Computed values

When AlC₂Cr₄Ge (P-6m2, No. 187) is calculated with DFT-r2SCAN, the a-axis length is 2.869 angstrom, the c is 12.29 angstrom, the ρ is 6.285 g/cm³, the average nearest-neighbor distance ⟨dNN⟩ is 2.121 angstrom and the minimum distance between any two atoms is 1.950 angstrom.

We ran r2SCAN+D3(BJ) on a Pb-for-Si substitution in SiS₂ (silicon(IV) sulfide) (P2₁/c, No. 14) (1/12 substitution) and found that its a-axis length is 6.217 angstrom, its cell length b is 7.903 angstrom, its c is 5.904 angstrom, its mean dopant–neighbour distance over the 4 closest atoms is 2.497 angstrom and its relative change in volume per atom is 3.006 %.

We ran DFT-PBEsol on HgSe₃Sn₂ (C2/c, No. 15) and found that its a-axis length is 6.091 angstrom, its cell length b is 13.99 angstrom, its c is 16.74 angstrom and its conventional unit cell angle β is 97.31 degrees.

We ran DFT-r2SCAN on a Si-for-Al substitution (site 4 of 6) in Al₃AsSb₂ (Pm, No. 6) (1/12 substitution) and found that its a-axis length is 7.340 angstrom, its cell length b is 4.291 angstrom, its c is 10.34 angstrom, its mean dopant–neighbour distance over the 4 closest atoms is 2.580 angstrom and its relative change in volume per atom is -0.049 %.

When Ba₂O₆SSi₂Zn (P1, No. 1) (middle dopant–dopant configuration) is calculated with DFT-HSE06, the a-axis length is 7.030 angstrom, the cell length b is 7.082 angstrom, the c is 8.600 angstrom and the shortest S–S distance is 3.552 angstrom.

We ran DFT-r2SCAN on a Sc-for-Y substitution in hexagonal delafossite CuO₂Y (1/8 substitution) and found that its a-axis length is 3.495 angstrom, its c is 11.33 angstrom, its mean dopant–neighbour distance over the 6 closest atoms is 2.164 angstrom and its relative change in volume per atom is -2.156 %.

We ran DFT-r2SCAN on a Ti-for-In substitution in AsHgInSe (R3m, No. 160) (1/7 substitution) and found that its a-axis length is 4.322 angstrom, its c is 21.30 angstrom, its mean dopant–neighbour distance over the 4 closest atoms is 2.506 angstrom and its relative change in volume per atom is -1.013 %.

When Br₁₆Ca₃Ge₃Na₆Se₂ (P1, No. 1) (two solute atoms far from each other) is calculated with DFT-HSE06, the a-axis length is 7.538 angstrom, the cell length b is 7.475 angstrom, the c is 19.69 angstrom and the shortest Se–Se distance is 6.751 angstrom.

When a S-for-As substitution (site 2 of 3) in As₅In₆Sb (P-1, No. 2) (1/10 substitution) is calculated with DFT-r2SCAN, the a-axis length is 4.026 angstrom, the cell length b is 7.057 angstrom, the c is 10.79 angstrom, the mean dopant–neighbour distance over the 6 closest atoms is 2.857 angstrom and the relative change in volume per atom is -0.308 %.

We ran DFT-r2SCAN on Al₂GaN₄Sc (Pm, No. 6) and found that its a-axis length is 5.106 angstrom, its cell length b is 3.221 angstrom, its c is 5.630 angstrom, its ρ is 4.029 g/cm³, its average nearest-neighbor distance ⟨dNN⟩ is 1.913 angstrom and its conventional unit cell angle β is 90.48 degrees.

We ran DFT-r2SCAN on C₄WZr₃ (R-3m, No. 166) and found that its a-axis length is 3.262 angstrom and its c is 31.96 angstrom.

We ran DFT-r2SCAN on an Ir-for-In substitution in rock-salt indium monophosphide (doped with 12.5% iridium) and found that its a-axis length is 5.448 angstrom, its mean dopant–neighbour distance over the 6 closest atoms is 2.436 angstrom and its relative change in volume per atom is -2.553 %.

We ran DFT-HSE06 on a Br-for-Cl substitution in Cl₆KLiPd (P312, No. 149) (1/36 substitution) and found that its a-axis length is 6.395 angstrom, its c is 6.973 angstrom, its mean dopant–neighbour distance over the 2 closest atoms is 2.586 angstrom and its relative change in volume per atom is 0.539 %.

When MoPt₄ (C2/m, No. 12) is calculated with DFT-r2SCAN, the a-axis length is 8.821 angstrom, the cell length b is 3.902 angstrom and the c is 6.237 angstrom.

When a Cr-for-vanadium substitution in TiAl3-type Pt₃V (1/9 substitution) is calculated with DFT-r2SCAN, the a-axis length is 3.866 angstrom, the c is 7.886 angstrom, the mean dopant–neighbour distance over the 12 closest atoms is 2.767 angstrom and the relative change in volume per atom is 0.006 %.

We ran DFT-r2SCAN on Cl₆CsSnY (P312, No. 149) and found that its a-axis length is 7.242 angstrom and its c is 7.510 angstrom.

When Mo substituting for Cr (site 1 of 2) in AgBiCr2O8 (I-4) (1 in 8) is calculated with DFT-r2SCAN, the a-axis length is 5.098 angstrom, the c is 11.63 angstrom, the mean dopant–neighbour distance over the 4 closest atoms is 1.775 angstrom and the relative change in volume per atom is 1.158 %.

When Sb substituting for Sn in VSnS2Se2 (P-3m1) (1 in 4) is calculated with r2SCAN+D3(BJ), the a-axis length is 3.560 angstrom, the c is 11.99 angstrom, the mean dopant–neighbour distance over the 6 closest atoms is 2.581 angstrom and the relative change in volume per atom is 0.328 %.

We ran DFT-r2SCAN on a Zn-for-Ge substitution (5-fold site) in Ge₃La₂Rh₄Sc (C222, No. 21) (1/9 substitution) and found that its a-axis length is 5.953 angstrom, its cell length b is 5.956 angstrom, its c is 10.80 angstrom, its mean dopant–neighbour distance over the 5 closest atoms is 2.541 angstrom and its relative change in volume per atom is 0.253 %.

When B₂GaInN₄ (I-42m, No. 121) is calculated with DFT-r2SCAN, the a-axis length is 4.084 angstrom and the c is 8.823 angstrom.

We ran DFT-r2SCAN on Pb substituting for Cu (site 1 of 3) in AgCu3In4Te8 (P1) (1 in 6) and found that its a-axis length is 6.411 angstrom, its cell length b is 7.822 angstrom, its c is 11.99 angstrom, its mean dopant–neighbour distance over the 4 closest atoms is 3.111 angstrom and its relative change in volume per atom is 5.015 %.

When SbSn₄Sr₃ (I4/mcm, No. 140) is calculated with DFT-PBEsol, the a-axis length is 8.834 angstrom and the c is 12.53 angstrom.

We ran DFT-HSE06 on Ag4Cu4Ti2SeS7 (Cm) (middle pair) and found that its a-axis length is 24.88 angstrom, its cell length b is 7.935 angstrom, its c is 7.945 angstrom and its shortest Se–Se distance is 5.615 angstrom.

We ran DFT-HSE06 on Ca4Au8SO15 (P1) and found that its a-axis length is 6.629 angstrom, its cell length b is 6.707 angstrom and its c is 8.663 angstrom.